Calculated properties

HSE06, intrinsic part, bands filled at 300 K run on Hf2ZrC3 (hafnium zirconium carbide) [P-3m1] finished: HSE06 SHC = -364 ħ/e S/cm, collinear spin Hall conductivity from HSE06 with spins parallel to the spin current = 2 ħ/e S/cm
HSE06, intrinsic part, bands filled at 300 K run on Y3AsTe3 [P2_1/m] finished: HSE06 SHC = 25 ħ/e S/cm, collinear spin Hall conductivity from HSE06 with spins parallel to the spin current = 22 ħ/e S/cm
HSE06, intrinsic part, bands filled at 300 K run on ZnSbAs [R3m] finished: HSE06 SHC = 454 ħ/e S/cm, collinear spin Hall conductivity from HSE06 with spins parallel to the spin current = 200 ħ/e S/cm
HSE06, intrinsic part, bands filled at 300 K run on WRu4Ga3 intermetallic [Im-3m] finished: HSE06 SHC = 97 ħ/e S/cm, collinear spin Hall conductivity from HSE06 with spins parallel to the spin current = 0 ħ/e S/cm
HSE06, intrinsic part, bands filled at 300 K run on HfAsTe [Immm] finished: HSE06 SHC = -223 ħ/e S/cm, collinear spin Hall conductivity from HSE06 with spins parallel to the spin current = 304 ħ/e S/cm
HSE06, intrinsic part, bands filled at 300 K run on WC-type TaN finished: HSE06 SHC = -159 ħ/e S/cm, collinear spin Hall conductivity from HSE06 with spins parallel to the spin current = 250 ħ/e S/cm
HSE06, intrinsic part, bands filled at 300 K run on Sb3OSe3 [P63/m] finished: HSE06 SHC = 118 ħ/e S/cm, collinear spin Hall conductivity from HSE06 with spins parallel to the spin current = 203 ħ/e S/cm
HSE06, intrinsic part, bands filled at 300 K run on Hf2Zr2O (hafnium zirconium oxide) [P-3m1] finished: HSE06 SHC = -40 ħ/e S/cm, collinear spin Hall conductivity from HSE06 with spins parallel to the spin current = 112 ħ/e S/cm
HSE06, intrinsic part, bands filled at 300 K run on Cu3SbSe4 [I-42m] finished: HSE06 SHC = 43 ħ/e S/cm, collinear spin Hall conductivity from HSE06 with spins parallel to the spin current = 13 ħ/e S/cm
HSE06, intrinsic part, bands filled at 300 K run on Hf3GeN [Cmcm] finished: HSE06 SHC = -609 ħ/e S/cm, collinear spin Hall conductivity from HSE06 with spins parallel to the spin current = 116 ħ/e S/cm
HSE06, intrinsic part, bands filled at 300 K run on TiP-type ZrAs [P6_3/mmc] finished: HSE06 SHC = -502 ħ/e S/cm, collinear spin Hall conductivity from HSE06 with spins parallel to the spin current = 50 ħ/e S/cm
HSE06, intrinsic part, bands filled at 300 K run on LiPdTl4 intermetallic [I4/mcm] finished: HSE06 SHC = 9 ħ/e S/cm, collinear spin Hall conductivity from HSE06 with spins parallel to the spin current = 598 ħ/e S/cm
HSE06, intrinsic part, bands filled at 300 K run on Ca2PdPt2 [Immm] finished: HSE06 SHC = 706 ħ/e S/cm, collinear spin Hall conductivity from HSE06 with spins parallel to the spin current = 860 ħ/e S/cm
HSE06, intrinsic part, bands filled at 300 K run on chalcopyrite SnZnSb2 finished: HSE06 SHC = 0 ħ/e S/cm, collinear spin Hall conductivity from HSE06 with spins parallel to the spin current = 0 ħ/e S/cm
HSE06, intrinsic part, bands filled at 300 K run on Pt2B (platinum boride) [P6_3/mmc] finished: HSE06 SHC = 1001 ħ/e S/cm, collinear spin Hall conductivity from HSE06 with spins parallel to the spin current = 872 ħ/e S/cm
HSE06, intrinsic part, bands filled at 300 K run on Y4BiSe2 (yttrium bismuth selenide) [Cmcm] finished: HSE06 SHC = -167 ħ/e S/cm, collinear spin Hall conductivity from HSE06 with spins parallel to the spin current = 73 ħ/e S/cm
HSE06, intrinsic part, bands filled at 300 K run on TaAl2 intermetallic [Pnma] finished: HSE06 SHC = -456 ħ/e S/cm, collinear spin Hall conductivity from HSE06 with spins parallel to the spin current = 220 ħ/e S/cm
HSE06, intrinsic part, bands filled at 300 K run on GaPbBi intermetallic [I4mm] finished: HSE06 SHC = 846 ħ/e S/cm, collinear spin Hall conductivity from HSE06 with spins parallel to the spin current = 168 ħ/e S/cm
HSE06, intrinsic part, bands filled at 300 K run on 3R-Nb2CS2 finished: HSE06 SHC = -69 ħ/e S/cm, collinear spin Hall conductivity from HSE06 with spins parallel to the spin current = 34 ħ/e S/cm
HSE06, intrinsic part, bands filled at 300 K run on Hf3SiN [Cmcm] finished: HSE06 SHC = -594 ħ/e S/cm, collinear spin Hall conductivity from HSE06 with spins parallel to the spin current = 167 ħ/e S/cm
HSE06, intrinsic part, bands filled at 300 K run on BiTeSe [C2/m] finished: HSE06 SHC = -12 ħ/e S/cm, collinear spin Hall conductivity from HSE06 with spins parallel to the spin current = 46 ħ/e S/cm
HSE06, intrinsic part, bands filled at 300 K run on Hf5O2 [C2/c] finished: HSE06 SHC = -367 ħ/e S/cm, collinear spin Hall conductivity from HSE06 with spins parallel to the spin current = 240 ħ/e S/cm
HSE06, intrinsic part, bands filled at 300 K run on ZrNbC2 (zirconium niobium carbide) [R-3m] finished: HSE06 SHC = -199 ħ/e S/cm, collinear spin Hall conductivity from HSE06 with spins parallel to the spin current = 62 ħ/e S/cm
HSE06, intrinsic part, bands filled at 300 K run on Sc3AsTe3 [P21/m] finished: HSE06 SHC = 73 ħ/e S/cm, collinear spin Hall conductivity from HSE06 with spins parallel to the spin current = 50 ħ/e S/cm